Computed values

## Kr–Lu pair (neutral atoms, isolated), lowest-energy state found, with respect to the isolated atoms
scalar-relativistic CCSD(T) results
remark: not checked against measurements; less sure, as one determinant describes the pair poorly
potential energy of interaction with the atoms 3 Å apart: 0.326 eV
potential energy of interaction with the atoms 3.25 Å apart: 0.176 eV
potential energy of interaction with the atoms 3.5 Å apart: 0.095 eV

## an isolated pair of neutral Zr and Xe atoms, lowest electronic state found, relative to the separate atoms
scalar-relativistic PBE0 results
remark: not checked against measurements
potential energy of interaction with the atoms 1.4 Å apart: 64.86 eV
potential energy of interaction with the atoms 1.5 Å apart: 45.24 eV
potential energy of interaction with the atoms 1.6 Å apart: 31.68 eV
potential energy of interaction with the atoms 1.8 Å apart: 15.61 eV
potential energy of interaction with the atoms 2 Å apart: 7.534 eV
potential energy of interaction with the atoms 2.2 Å apart: 3.545 eV

## Ne–V pair (neutral atoms, isolated), lowest-energy state found, with respect to the isolated atoms
scalar-relativistic LDA results
remark: not checked against measurements
potential energy of interaction with the atoms 1.5 Å apart: 4.039 eV
potential energy of interaction with the atoms 1.6 Å apart: 2.327 eV
potential energy of interaction with the atoms 1.8 Å apart: 0.700 eV
potential energy of interaction with the atoms 2 Å apart: 0.168 eV
potential energy of interaction with the atoms 2.2 Å apart: 0.014 eV
potential energy of interaction with the atoms 2.4 Å apart: -0.027 eV

## C–Sc pair (neutral atoms, isolated), lowest-energy state found, with respect to the isolated atoms
scalar-relativistic r2SCAN results
remark: not checked against measurements
potential energy of interaction with the atoms 0.8 Å apart: 61.09 eV
potential energy of interaction with the atoms 0.9 Å apart: 33.75 eV
potential energy of interaction with the atoms 1 Å apart: 18.15 eV
potential energy of interaction with the atoms 1.1 Å apart: 9.232 eV
potential energy of interaction with the atoms 1.2 Å apart: 3.996 eV
potential energy of interaction with the atoms 1.3 Å apart: 0.773 eV

## Ar–Hg pair (neutral atoms, isolated), lowest-energy state found, with respect to the isolated atoms
scalar-relativistic ωB97M-V results
remark: not checked against measurements
potential energy of interaction with the atoms 3.5 Å apart: 0.007 eV

## Co–Br pair (neutral atoms, isolated), lowest-energy state found, with respect to the isolated atoms
scalar-relativistic ωB97M-V results
remark: not checked against measurements
potential energy of interaction with the atoms 0.25 Å apart: 9717.6 eV
potential energy of interaction with the atoms 0.3 Å apart: 6407.0 eV
potential energy of interaction with the atoms 0.35 Å apart: 4283.0 eV
potential energy of interaction with the atoms 0.4 Å apart: 2916.2 eV
potential energy of interaction with the atoms 0.45 Å apart: 2065.0 eV
potential energy of interaction with the atoms 0.5 Å apart: 1512.3 eV

## Fe–Sn pair (neutral atoms, isolated), lowest-energy state found, with respect to the isolated atoms
scalar-relativistic PBE0 results
remark: not checked against measurements
potential energy of interaction with the atoms 2.2 Å apart: -1.228 eV

## an isolated pair of neutral Na and Sr atoms, lowest electronic state found, relative to the separate atoms
scalar-relativistic CCSD(T) results
remark: not checked against measurements
potential energy of interaction with the atoms 3.5 Å apart: -0.099 eV

## Ne–Sb pair (neutral atoms, isolated), lowest-energy state found, with respect to the isolated atoms
scalar-relativistic r2SCAN results
remark: not checked against measurements
potential energy of interaction with the atoms 0.5 Å apart: 1000.5 eV
potential energy of interaction with the atoms 0.6 Å apart: 569.2 eV
potential energy of interaction with the atoms 0.7 Å apart: 347.2 eV
potential energy of interaction with the atoms 0.8 Å apart: 222.9 eV
potential energy of interaction with the atoms 0.9 Å apart: 143.5 eV
potential energy of interaction with the atoms 1 Å apart: 89.97 eV

## I–Re pair (neutral atoms, isolated), lowest-energy state found, with respect to the isolated atoms
scalar-relativistic CCSD(T) results
remark: not checked against measurements; lacks spin-orbit coupling, which matters here
potential energy of interaction with the atoms 2 Å apart: 2.545 eV
potential energy of interaction with the atoms 2.2 Å apart: -0.557 eV

## an isolated pair of neutral Kr atoms, lowest electronic state found, relative to the separate atoms
scalar-relativistic LDA results
remark: the same calculation in r2SCAN missed its lab check on noble gases' repulsion below 80 eV
potential energy of interaction with the atoms 0.7 Å apart: 654.6 eV
potential energy of interaction with the atoms 0.8 Å apart: 406.5 eV
potential energy of interaction with the atoms 0.9 Å apart: 267.5 eV
potential energy of interaction with the atoms 1 Å apart: 181.9 eV
potential energy of interaction with the atoms 1.1 Å apart: 125.6 eV
potential energy of interaction with the atoms 1.2 Å apart: 87.60 eV

## La–Tl pair (neutral atoms, isolated), lowest-energy state found, with respect to the isolated atoms
scalar-relativistic CCSD(T) results
remark: not checked against measurements; less sure, as one determinant describes the pair poorly
potential energy of interaction with the atoms 0.7 Å apart: 1558.8 eV

## K–Sc pair (neutral atoms, isolated), lowest-energy state found, with respect to the isolated atoms
scalar-relativistic CCSD(T) results
remark: not checked against measurements
potential energy of interaction with the atoms 0.2 Å apart: 7758.4 eV
potential energy of interaction with the atoms 0.25 Å apart: 4988.1 eV
potential energy of interaction with the atoms 0.3 Å apart: 3292.0 eV
potential energy of interaction with the atoms 0.35 Å apart: 2255.9 eV
potential energy of interaction with the atoms 0.4 Å apart: 1605.0 eV
potential energy of interaction with the atoms 0.45 Å apart: 1172.1 eV

## O–Mo pair (neutral atoms, isolated), lowest-energy state found, with respect to the isolated atoms
scalar-relativistic r2SCAN results
remark: not checked against measurements
potential energy of interaction with the atoms 0.45 Å apart: 922.9 eV
potential energy of interaction with the atoms 0.5 Å apart: 686.0 eV
potential energy of interaction with the atoms 0.6 Å apart: 386.2 eV
potential energy of interaction with the atoms 0.7 Å apart: 213.7 eV
potential energy of interaction with the atoms 0.8 Å apart: 117.4 eV
potential energy of interaction with the atoms 0.9 Å apart: 64.27 eV

## H–Sr pair (neutral atoms, isolated), lowest-energy state found, with respect to the isolated atoms
scalar-relativistic PBE0 results
remark: not checked against measurements
potential energy of interaction with the atoms 0.6 Å apart: 65.64 eV
potential energy of interaction with the atoms 0.7 Å apart: 40.96 eV
potential energy of interaction with the atoms 0.8 Å apart: 26.58 eV
potential energy of interaction with the atoms 0.9 Å apart: 17.61 eV
potential energy of interaction with the atoms 1 Å apart: 11.73 eV
potential energy of interaction with the atoms 1.1 Å apart: 7.740 eV

## Te–Os pair (neutral atoms, isolated), lowest-energy state found, with respect to the isolated atoms
scalar-relativistic LDA results
remark: not checked against measurements; lacks spin-orbit coupling, which matters here
potential energy of interaction with the atoms 2 Å apart: -2.200 eV
potential energy of interaction with the atoms 2.2 Å apart: -4.267 eV

## an isolated pair of neutral Na and In atoms, lowest electronic state found, relative to the separate atoms
scalar-relativistic PBE0 results
remark: not checked against measurements
potential energy of interaction with the atoms 1.8 Å apart: 4.520 eV
potential energy of interaction with the atoms 2 Å apart: 2.257 eV
potential energy of interaction with the atoms 2.2 Å apart: 0.915 eV
potential energy of interaction with the atoms 2.4 Å apart: 0.156 eV
potential energy of interaction with the atoms 2.6 Å apart: -0.252 eV

## Rh–Pb pair (neutral atoms, isolated), lowest-energy state found, with respect to the isolated atoms
scalar-relativistic ωB97M-V results
remark: not checked against measurements; lacks spin-orbit coupling, which matters here
potential energy of interaction with the atoms 1.8 Å apart: 6.668 eV
potential energy of interaction with the atoms 2 Å apart: 0.631 eV
potential energy of interaction with the atoms 2.2 Å apart: -1.539 eV
potential energy of interaction with the atoms 2.4 Å apart: -2.205 eV

## Mo–Sb pair (neutral atoms, isolated), lowest-energy state found, with respect to the isolated atoms
scalar-relativistic LDA results
remark: not checked against measurements
potential energy of interaction with the atoms 2.4 Å apart: -3.364 eV

## Sr–Sn pair (neutral atoms, isolated), lowest-energy state found, with respect to the isolated atoms
scalar-relativistic r2SCAN results
remark: not checked against measurements
potential energy of interaction with the atoms 2.2 Å apart: 2.337 eV
potential energy of interaction with the atoms 2.4 Å apart: 0.528 eV
potential energy of interaction with the atoms 2.6 Å apart: -0.709 eV
potential energy of interaction with the atoms 2.8 Å apart: -1.365 eV

## Mn–Lu pair (neutral atoms, isolated), lowest-energy state found, with respect to the isolated atoms
scalar-relativistic r2SCAN results
remark: not checked against measurements
potential energy of interaction with the atoms 0.3 Å apart: 9792.1 eV
potential energy of interaction with the atoms 0.35 Å apart: 6500.7 eV
potential energy of interaction with the atoms 0.4 Å apart: 4396.4 eV
potential energy of interaction with the atoms 0.45 Å apart: 3040.4 eV
potential energy of interaction with the atoms 0.5 Å apart: 2159.4 eV
potential energy of interaction with the atoms 0.6 Å apart: 1157.8 eV

## He–Cl pair (neutral atoms, isolated), lowest-energy state found, with respect to the isolated atoms
scalar-relativistic CCSD(T) results
remark: not checked against measurements
potential energy of interaction with the atoms 1.2 Å apart: 6.223 eV
potential energy of interaction with the atoms 1.3 Å apart: 4.461 eV
potential energy of interaction with the atoms 1.4 Å apart: 3.189 eV
potential energy of interaction with the atoms 1.5 Å apart: 2.269 eV
potential energy of interaction with the atoms 1.6 Å apart: 1.604 eV
potential energy of interaction with the atoms 1.8 Å apart: 0.783 eV

## In–I pair (neutral atoms, isolated), lowest-energy state found, with respect to the isolated atoms
scalar-relativistic Hartree-Fock results
remark: not checked against measurements
potential energy of interaction with the atoms 1.4 Å apart: 57.16 eV
potential energy of interaction with the atoms 1.5 Å apart: 38.70 eV
potential energy of interaction with the atoms 1.6 Å apart: 26.12 eV
potential energy of interaction with the atoms 1.8 Å apart: 11.20 eV
potential energy of interaction with the atoms 2 Å apart: 3.729 eV
potential energy of interaction with the atoms 2.2 Å apart: 0.025 eV

## B–Xe pair (neutral atoms, isolated), lowest-energy state found, with respect to the isolated atoms
scalar-relativistic PBE0 results
remark: not checked against measurements
potential energy of interaction with the atoms 1 Å apart: 67.32 eV
potential energy of interaction with the atoms 1.1 Å apart: 46.03 eV
potential energy of interaction with the atoms 1.2 Å apart: 31.20 eV
potential energy of interaction with the atoms 1.3 Å apart: 21.01 eV
potential energy of interaction with the atoms 1.4 Å apart: 14.15 eV
potential energy of interaction with the atoms 1.5 Å apart: 9.597 eV

## an isolated pair of neutral Ta and Os atoms, lowest electronic state found, relative to the separate atoms
scalar-relativistic ωB97M-V results
remark: not checked against measurements
potential energy of interaction with the atoms 0.45 Å apart: 7328.8 eV
potential energy of interaction with the atoms 0.5 Å apart: 5149.7 eV
potential energy of interaction with the atoms 0.6 Å apart: 2599.1 eV
potential energy of interaction with the atoms 0.7 Å apart: 1402.6 eV
potential energy of interaction with the atoms 0.8 Å apart: 791.5 eV
potential energy of interaction with the atoms 0.9 Å apart: 457.6 eV

## Mn–Os pair (neutral atoms, isolated), lowest-energy state found, with respect to the isolated atoms
scalar-relativistic PBE0 results
remark: not checked against measurements
potential energy of interaction with the atoms 0.3 Å apart: 10433.1 eV
potential energy of interaction with the atoms 0.35 Å apart: 6925.0 eV
potential energy of interaction with the atoms 0.4 Å apart: 4692.9 eV
potential energy of interaction with the atoms 0.45 Å apart: 3273.3 eV
potential energy of interaction with the atoms 0.5 Å apart: 2348.5 eV
potential energy of interaction with the atoms 0.6 Å apart: 1272.0 eV

## P–Pb pair (neutral atoms, isolated), lowest-energy state found, with respect to the isolated atoms
scalar-relativistic LDA results
remark: not checked against measurements
potential energy of interaction with the atoms 0.3 Å apart: 7277.4 eV
potential energy of interaction with the atoms 0.35 Å apart: 4916.6 eV
potential energy of interaction with the atoms 0.4 Å apart: 3430.5 eV
potential energy of interaction with the atoms 0.45 Å apart: 2446.4 eV
potential energy of interaction with the atoms 0.5 Å apart: 1783.2 eV
potential energy of interaction with the atoms 0.6 Å apart: 1010.6 eV

## O–P pair (neutral atoms, isolated), lowest-energy state found, with respect to the isolated atoms
scalar-relativistic LDA results
remark: not checked against measurements
potential energy of interaction with the atoms 0.35 Å apart: 820.9 eV
potential energy of interaction with the atoms 0.4 Å apart: 579.8 eV
potential energy of interaction with the atoms 0.45 Å apart: 422.5 eV
potential energy of interaction with the atoms 0.5 Å apart: 317.1 eV
potential energy of interaction with the atoms 0.6 Å apart: 192.9 eV
potential energy of interaction with the atoms 0.7 Å apart: 119.7 eV

## Zr–Hg pair (neutral atoms, isolated), lowest-energy state found, with respect to the isolated atoms
scalar-relativistic ωB97M-V results
remark: not checked against measurements
potential energy of interaction with the atoms 0.8 Å apart: 707.0 eV
potential energy of interaction with the atoms 0.9 Å apart: 430.5 eV
potential energy of interaction with the atoms 1 Å apart: 268.7 eV
potential energy of interaction with the atoms 1.1 Å apart: 171.8 eV
potential energy of interaction with the atoms 1.2 Å apart: 112.1 eV
potential energy of interaction with the atoms 1.3 Å apart: 74.44 eV

## an isolated pair of neutral Co and W atoms, lowest electronic state found, relative to the separate atoms
scalar-relativistic ωB97M-V results
remark: not checked against measurements; lacks spin-orbit coupling, which matters here
potential energy of interaction with the atoms 1 Å apart: 129.5 eV
potential energy of interaction with the atoms 1.1 Å apart: 75.74 eV
potential energy of interaction with the atoms 1.2 Å apart: 43.72 eV
potential energy of interaction with the atoms 1.3 Å apart: 24.69 eV
potential energy of interaction with the atoms 1.4 Å apart: 13.57 eV
potential energy of interaction with the atoms 1.5 Å apart: 7.193 eV

## an isolated pair of neutral Ar and Xe atoms, lowest electronic state found, relative to the separate atoms
scalar-relativistic CCSD(T) results
remark: the same calculation in r2SCAN missed its lab check on noble gases' repulsion below 80 eV
potential energy of interaction with the atoms 1.5 Å apart: 36.42 eV
potential energy of interaction with the atoms 1.6 Å apart: 27.53 eV
potential energy of interaction with the atoms 1.8 Å apart: 15.97 eV
potential energy of interaction with the atoms 2 Å apart: 9.107 eV
potential energy of interaction with the atoms 2.2 Å apart: 5.070 eV
potential energy of interaction with the atoms 2.4 Å apart: 2.750 eV

## pair of neutral Pd atoms in vacuum, lowest-energy state found, with respect to the isolated atoms
scalar-relativistic PBE0 results
remark: not checked against measurements
potential energy of interaction with the atoms 0.35 Å apart: 8363.1 eV
potential energy of interaction with the atoms 0.4 Å apart: 5729.6 eV
potential energy of interaction with the atoms 0.45 Å apart: 4093.6 eV
potential energy of interaction with the atoms 0.5 Å apart: 3024.8 eV
potential energy of interaction with the atoms 0.6 Å apart: 1725.1 eV
potential energy of interaction with the atoms 0.7 Å apart: 989.6 eV